At the rSCAN level, Zr3PdHg4 [I4/mmm] (remark: doubtful: it includes the strain energy of another functional's geometry) shows a mixing enthalpy with respect to P4/mmm ZrHg and P4/mmm PdHg of 49.89 meV per atom.